DFT results

* adsorbed BCl₂ on alpha-cristobalite SiO₂(101), 4.9 single SiOH/nm², molecularly adsorbed at 0.61 per nm²: RPBE-D3//r²SCAN+rVV10 (remark: the same calculation in r2SCAN+rVV10 missed its lab check; at best metastable, as a reacted form is lower in r2SCAN+rVV10) adsorption energy, defined as E(adsorbate/surface) − E(surface) − E(free adsorbate) -0.53 eV